Computed values

Compound & System & Theory & Mean q$_B$(Pb) [e] & Mean q$_B$(Zr) [e] & Mean q$_B$(O) [e] \\
\hline
antipolar o-ZrO$_2$ (Pbca) with 3.12% Pb cation substitution compensated by 1.56% vacancies on the O sublattice & relaxed lattice parameters and positions (zero stress), one Zr$_{31}$PbO$_{63}$ SQS, no configurational averaging & r²SCAN+rVV10 & 1.37 & 2.69 & -1.34 \\